* BaTiO3 perovskite, relaxed to zero stress, R3m symmetry, referred to the pseudocubic cell with a ≤ b ≤ c: LDA (remark: the same calculation in r2SCAN+rVV10 missed its lab check; the cell is polar, so this may be a frozen ferroelectric's response) fraction of the a-axis ionic permittivity due to the soft mode 0.76, fractional soft-mode contribution to ε_ion along b 0.76
* a (001) superlattice of anatase TiO2 and SnO2, 1 and 1 cation planes in turn, stress-free, space group I-4m2, the ideal anatase cell's axes a ≤ b: LDA (remark: the same calculation in r2SCAN+rVV10 missed its lab check) fraction of the a-axis ionic permittivity due to the soft mode 0.56, fractional soft-mode contribution to ε_ion along b 0.56